near-interface In vacancy at Al2O3 on cation-terminated In0.5Ga0.5As(001), 3.3 Å into the In0.5Ga0.5As from interface 2, the lower cation-terminated (001) face of In0.5Ga0.5As against Al2O3, at a site bonded to 4 As / HISS (remark: one site in one model; the defect moves or rebonds away from this site; includes a wider rearrangement of the stack; the same calculation in HSE06 missed its lab check) / Hubbard U of the defect level, U_eff, with q = +1 as the middle charge state 0.88 eV / Hubbard U of the defect level, U_eff, with q = 0 as the middle charge state -0.53 eV
interstitial H near the Si(001)/HfO2 interface, 0.1 Å into the amorphous HfO2 from interface 2, the lower (001) face of Si against HfO2, bonded to 1 O at charge +1, bonded to 1 H at charge -1 / TASK (remark: one site in one model; its rebonding leaves an atom further out short of a bond; the defect moves or rebonds away from this site; its depth differs with its charge; the same calculation in HSE06 missed its lab check) / Hubbard U of the defect level, U_eff, with q = 0 as the middle charge state -0.80 eV
C on Si's site near the interface of nitrided SiO2 on 4H-SiC(11-20), 2.3 Å into the 4H-SiC from interface 1, at a site bonded to 3 C + 1 N / HSE06 (remark: one site in one model; this method missed its lab check) / Hubbard U of the defect level, U_eff, with q = 0 as the middle charge state 3.74 eV / Hubbard U of the defect level, U_eff, with q = -1 as the middle charge state -0.08 eV
interstitial H near the interface of pseudomorphic Ge on Si(001), 4.1 Å on the Si side of interface 1, coordinated by 2 Si at charge +1 and by 1 Si at charge -1 / HSE06 (remark: one site in one model; its depth differs with its charge; this method missed its lab check) / Hubbard U of the defect level, U_eff, with q = 0 as the middle charge state -0.32 eV
interstitial H near the interface of SiO2 on Si0.75Ge0.25(110) strained to Si, amorphous SiO2 layer, 1.3 Å away from interface 1, bonded to 1 oxygen when the charge is +1 and to 1 silicon when it is -1 / r²SCAN (remark: one site in one model; its rebonding leaves an atom further out short of a bond; the same calculation in HSE06 missed its lab check) / Hubbard U of the defect level, U_eff, with q = 0 as the middle charge state -0.19 eV
near-interface H interstitial at Si3N4 on GaN(1-100), 2.2 Å from interface 2 on the GaN side, binds 1 N when charged +1 and 3 Ga when charged -1 / TASK (remark: one site in one model; its rebonding leaves an atom further out short of a bond; the defect moves or rebonds away from this site; the H stays a proton, with its electrons on the stack's own atoms; the same calculation in HSE06 missed its lab check) / Hubbard U of the defect level, U_eff, with q = 0 as the middle charge state -0.75 eV
In on Hf's site near the interface of amorphous HfO2 on amorphous In2O3, 5.4 Å into the amorphous HfO2 from interface 1, at a site bonded to 7 O / HSE06 (remark: one site in one model; includes a wider rearrangement of the stack; involves a charge at which the stack's own anions bond to each other; this method missed its lab check) / Hubbard U of the defect level, U_eff, with q = 0 as the middle charge state -0.78 eV
single aluminum vacancy near the interface of fully strained Al0.25Ga0.75N on (0001)-oriented GaN, 1.0-Å depth in Al0.25Ga0.75N relative to interface 2, where Al0.25Ga0.75N meets the (000-1) N-face of GaN, 4 bonds to N / r²SCAN (remark: one site in one model; the same calculation in HSE06 missed its lab check) / Hubbard U of the defect level, U_eff, with q = -1 as the middle charge state 0.36 eV / Hubbard U of the defect level, U_eff, with q = -2 as the middle charge state 0.40 eV
Si monovacancy near the interface between HfSiO4 and Si(001), on the Si side, 8.6 Å from interface 1 (HfSiO4 on the top (001) face of Si), site with 4 Si nearest neighbors / HISS (remark: one site in one model; a nearby site is lower; a lower state of another sort isn't counted; the same calculation in HSE06 missed its lab check) / Hubbard U of the defect level, U_eff, with q = +1 as the middle charge state 0.61 eV
Ga-site vacancy close to the Al2SiO5/GaN(0001) interface, interface 1: Ga-polar GaN(0001) against Al2SiO5, site 6.1 Å into GaN with 4 N neighbours / HSE06 (remark: one site in one model; the defect moves or rebonds away from this site; not converged with the cell's size; an unsure charge correction; this method missed its lab check) / Hubbard U of the defect level, U_eff, with q = +3 as the middle charge state 0.65 eV
single indium vacancy near the interface of fully strained In0.5Ga0.5As on (001)-oriented InP, 3.7 Å from the interface 1 plane, in InP, coordinated to 4 P / TASK (remark: one site in one model; the defect moves or rebonds away from this site; not converged with the cell's size; the same calculation in HSE06 missed its lab check) / Hubbard U of the defect level, U_eff, with q = 0 as the middle charge state 0.14 eV / Hubbard U of the defect level, U_eff, with q = -1 as the middle charge state -0.65 eV / Hubbard U of the defect level, U_eff, with q = -2 as the middle charge state 0.37 eV
interstitial H near the interface of SiO2 on Si(111), 0.1 Å into the amorphous SiO2 from interface 1, bonded to 2 Si at charge +1, bonded to 1 Si at charge -1 / r²SCAN (remark: one site in one model; its rebonding leaves an atom further out short of a bond; the same calculation in HSE06 missed its lab check) / Hubbard U of the defect level, U_eff, with q = 0 as the middle charge state -0.11 eV
O interstitial near the amorphous ZrO2/amorphous SiO2 interface, amorphous ZrO2 layer, 0.6 Å away from interface 1, bonded to 2 oxygen when the charge is +2, and to 2 silicon and 1 zirconium when it is -2 / HISS (remark: one site in one model; includes a wider rearrangement of the stack; the defect moves or rebonds away from this site; not converged with the cell's size; an unsure charge correction; its depth differs with its charge; the same calculation in HSE06 missed its lab check) / Hubbard U of the defect level, U_eff, with q = -1 as the middle charge state -1.33 eV
interstitial O near the interface of amorphous Al2O3 on bixbyite In2O3(001), 0.0 Å into the amorphous Al2O3 from interface 2, bonded to 2 Al + 1 O at charge +2, bonded to 4 In at charge -2 / TASK (remark: one site in one model; its depth differs with its charge; the same calculation in HSE06 missed its lab check) / Hubbard U of the defect level, U_eff, with q = 0 as the middle charge state 1.48 eV
In on the As site near the interface of HfO2 on In-terminated InAs(001), 1.1 Å into the InAs from interface 2, the lower cation-terminated (001) face of InAs against HfO2, at a site bonded to 4 In / r²SCAN (remark: one site in one model; includes a wider rearrangement of the stack; its depth differs with its charge; the same calculation in HSE06 missed its lab check) / Hubbard U of the defect level, U_eff, with q = 0 as the middle charge state 0.53 eV
interstitial O near the interface of amorphous HfO2 on monolayer MoS2, 0.1 Å into the monolayer MoS2 from interface 2, bonded to 3 Hf at charge +2, bonded to 3 Hf at charge -2 / HSE06+D3(BJ) (remark: one site in one model; includes a wider rearrangement of the stack; the defect moves or rebonds away from this site; its depth differs with its charge; this method missed its lab check) / Hubbard U of the defect level, U_eff, with q = 0 as the middle charge state 2.66 eV / Hubbard U of the defect level, U_eff, with q = -1 as the middle charge state -1.64 eV
P vacancy near the HfO2/In-terminated InP(001) interface, site 8.0 Å inside InP from interface 1, where the upper (001) face of InP, terminated by cations, meets HfO2, with 4 In nearest neighbours / TASK (remark: one site in one model; not converged with the cell's size; the same calculation in HSE06 missed its lab check) / Hubbard U of the defect level, U_eff, with q = +2 as the middle charge state -0.54 eV / Hubbard U of the defect level, U_eff, with q = +1 as the middle charge state 1.44 eV / Hubbard U of the defect level, U_eff, with q = 0 as the middle charge state -0.32 eV
interstitial H near the interface of SiO2 on relaxed Si0.25Ge0.75(001), amorphous SiO2 layer, 1.2 Å away from interface 2, bonded to 1 germanium when the charge is +1 and to 1 silicon when it is -1 / r²SCAN (remark: one site in one model; its rebonding leaves an atom further out short of a bond; its depth differs with its charge; the same calculation in HSE06 missed its lab check) / Hubbard U of the defect level, U_eff, with q = 0 as the middle charge state -0.05 eV
N vacancy near the interface of SiO2 on Si3N4 (model 2), site in the amorphous Si3N4 film, 6.3 Å off interface 2, CN = 3 (Si) / TASK (remark: one site in one model; the same calculation in HSE06 missed its lab check) / Hubbard U of the defect level, U_eff, with q = +1 as the middle charge state -0.54 eV / Hubbard U of the defect level, U_eff, with q = 0 as the middle charge state 1.69 eV
oxygen interstitial (O_i) in amorphous Ga-Zn oxide with Ga:Zn = 1:5, at a site where it rests at charge 0 as a peroxide ion, with O bonded to Ga at 1.93 Å, Zn at 2.03 Å, Zn at 2.18 Å, and O bonded to Zn at 2.07 Å, Ga at 2.25 Å / HISS (remark: a learned potential made the glass; not checked against measurements, and a related check on crystals missed; a single hole may be bound too weakly; one site in one model; includes a lasting rearrangement of the glass) / effective two-electron correlation energy (U_eff) -0.49 eV
O at an interstitial site in amorphous InGaZnO4 formed by cooling at 3 K/ps, at a site where it rests at charge 0 as a peroxide ion, with O bonded to Zn at 2.08 Å, Ga at 2.20 Å, Zn at 2.21 Å, and O bonded to Ga at 1.93 Å, In at 2.20 Å / DD-PBE0 (remark: a learned potential made the glass; not checked against measurements, and a related check on crystals missed; a single hole may be bound too weakly; one site in one model; includes a lasting rearrangement of the glass) / effective two-electron correlation energy (U_eff) -0.65 eV
H interstitial near the interfaces of ZrO2 on SiO2 on Si(001), 1.4 Å deep in a-ZrO2 from interface 3, the 2nd SiO2/ZrO2 interface, bonded to 1 O at q = +1, to 2 Zr at q = -1 / HISS (remark: one site in one model; the H stays a proton, with its electrons on the stack's own atoms; not converged with the cell's size; the same calculation in HSE06 missed its lab check) / Hubbard U of the defect level, U_eff, with q = 0 as the middle charge state -1.68 eV
Ga on Hf's site near the interface of amorphous HfO2 on amorphous InGa3Zn2O8, 0.8 Å into the amorphous HfO2 from interface 2, at a site bonded to 6 O / HISS (remark: one site in one model; involves a charge at which the stack's own anions bond to each other; the same calculation in HSE06 missed its lab check) / Hubbard U of the defect level, U_eff, with q = 0 as the middle charge state -1.35 eV
O-vacancy defect near the interface between HfO2 and GaN(0001), depth 3.3 Å in a-HfO2 from interface 1 with the Ga face (0001) of GaN, site with 4 Hf neighbours / r²SCAN (remark: one site in one model; not converged with the cell's size; the same calculation in HSE06 missed its lab check) / Hubbard U of the defect level, U_eff, with q = 0 as the middle charge state 0.96 eV / Hubbard U of the defect level, U_eff, with q = -1 as the middle charge state -0.40 eV